We ran DFT-HSE06 on O₈Rh₄Zn (F4̄3m) (no spin) and found that its formation enthalpy is -0.88 eV per atom.
We ran DFT-r2SCAN on IrNbO₄₈Sr₆Ti₄V₁₂ (P1̄) and found that its formation enthalpy is -2.86 eV per atom.
When Hf5Au2Zn (P4/nmm) is calculated with DFT-r2SCAN, the formation enthalpy is -0.38 eV per atom.
When C₄Hf₃Sc (Pm3̄m) is calculated with DFT-PBEsol, the formation enthalpy is -0.83 eV per atom.
We ran DFT-r2SCAN on GeTiV (P4/nmm) and found that its formation enthalpy is -0.64 eV per atom.
When CaCdHf2O6 (Pmc21) is calculated with DFT-r2SCAN, the formation enthalpy is -3.21 eV per atom.
We ran r2SCAN+rVV10 on Al₃Ga₂LiSe₆Te₂ (C2) and found that its formation enthalpy is -0.84 eV per atom.
We ran r2SCAN+rVV10 on Bi₁₀Se₃ (R3̄m) and found that its formation enthalpy is -0.16 eV per atom.
When Ac₂MoO₆ (I4₁/acd) is calculated with DFT-r2SCAN, the formation enthalpy is -3.17 eV per atom.
When CaMgN₄Si₂ (Pc) is calculated with r2SCAN+rVV10, the formation enthalpy is -1.42 eV per atom.
We ran r2SCAN+rVV10 on AsCdLuSe (P6₃mc) and found that its formation enthalpy is -1.19 eV per atom.
When CsPaS₄Sc₂ (P6̄m2) is calculated with DFT-r2SCAN, the formation enthalpy is -1.91 eV per atom.
When CLiSi (P3̄m1) is calculated with DFT-r2SCAN, the formation enthalpy is -0.14 eV per atom.
We ran DFT-r2SCAN on AlCuS₅Si₂Te (P2) and found that its formation enthalpy is -0.68 eV per atom.
We ran DFT-r2SCAN on B₃In₂O₉Y (P3̄c1) and found that its formation enthalpy is -2.64 eV per atom.
We ran DFT-HSE06 on Ga₄O₉Sc₂ (C2/m) and found that its formation enthalpy is -2.55 eV per atom.
When CaTh3CN3 (Pm-3m) is calculated with HSEsol, the formation enthalpy is -1.29 eV per atom.
When Nb3Rh2B4 (Immm) is calculated with DFT-r2SCAN, the formation enthalpy is -0.71 eV per atom.
We ran DFT-HSE06 on HLa₂O₆Ta (P2₁) and found that its formation enthalpy is -3.03 eV per atom.
When O₄₈PdSr₆Ti₅V₁₂ (P1̄) is calculated with DFT-r2SCAN, the formation enthalpy is -2.85 eV per atom.
We ran DFT-HSE06 on LaO₃V (Pnma) and found that its formation enthalpy is -3.25 eV per atom.
We ran r2SCAN+rVV10 on GdBi6InGe4Te15 (P3) and found that its formation enthalpy is -0.31 eV per atom.
We ran r2SCAN+D4 on As₄S₂₉ (P1) and found that its formation enthalpy is -0.03 eV per atom.
We ran DFT-PBEsol on TaW₄ (I4/m) and found that its formation enthalpy is -0.08 eV per atom.
When Ni₅SeTaTe (Cmmm) is calculated with r2SCAN+rVV10, the formation enthalpy is -0.31 eV per atom.
When At₄RbTl (I4mm) is calculated with r2SCAN+rVV10, the formation enthalpy is -0.69 eV per atom.
When AsIn (Pbam) is calculated with DFT-r2SCAN, the formation enthalpy is -0.35 eV per atom. Measurements on AsIn (F-43m) find a formation enthalpy of -0.304 eV/atom (298 K).
When ZnTiO3 (Imma) is calculated with r2SCAN+U, the formation enthalpy is -2.67 eV per atom. In experiments on ZnTiO3 (R-3), the formation enthalpy is -309.1 kcal/mol (298 K).
When FeMn₃V₄ (Im3̄m) is calculated with DFT-r2SCAN, the formation enthalpy is -0.19 eV per atom.
We ran DFT-r2SCAN on Cr₂HfInSe₈Tl₂ (C2/m) and found that its formation enthalpy is -0.84 eV per atom.
We ran DFT-r2SCAN on AsCoSc₂ (Pmmn) and found that its formation enthalpy is -0.83 eV per atom.
We ran r2SCAN+rVV10 on CdRh₂Se₄ (Fd3̄m) and found that its formation enthalpy is -0.57 eV per atom.